Computed values

GGA-PBEsol predicts that the band of the Al-O stretch of OH bonded to two Al and Hf (mixed with the Al-O stretch of OH bonded to two Al; one mode per cell) at the reacting site after the step O-H* + O-Hf(OH)3* → (O)2Hf(OH)2* + H2O (earlier: HfCl4 binds at O-H and loses Cl as HCl, then H2O replaces the grafted group's Cl with OH, releasing HCl (three times)) on α-Al2O3(0001) (hydroxylated, bridging OH: 15.3 nm⁻²) (lateral cell size 1.4 nm²) (remark: the product may have lower forms) has an average bond length for the stretching mode of 1.846 Å.

r2SCAN+rVV10 predicts that the band of the symmetric C-H stretch of CH3 bonded to N (6 modes per cell) at the reacting site before the step O-Mo(NMe2)3* → O-MoH(NMe2)2* + MeN=CH2 (earlier: Mo(NMe2)4 binds at O-H and loses NMe2 as HNMe2) on Q³ α-cristobalite SiO2(101) surface (4.9 SiOH nm⁻²) (lateral cell size 1.6 nm²) has an average bond length for the stretching mode of 1.099 Å and a Cartesian force constant of the bonded pair projected onto the bond axis of 28.2 eV/Å².

r2SCAN+rVV10 gives the band of the C-C stretch of CH3 bonded to C (one mode per cell) at the reacting site before the step Et* + H* → C2H6 (earlier: C2H6 dissociates at a bond to H) on bare Mo(110) (1.1 nm² cell) an average bond length for the stretching mode of 1.518 Å, a Cartesian force constant of the bonded pair projected onto the bond axis of 16.9 eV/Å² and a share of the assigned vibration in the band of 79 %.

rev-vdW-DF2 gives the band of the antisymmetric Si-N stretch of NH bonded to two Si (mixed with the bend of NH bonded to two Si; 9 modes per cell) on β-Si3N4(0001) with 6.0 Cl and 6.0 NH per nm² (lateral cell size 1.5 nm²) an average bond length for the stretching mode of 1.700 Å.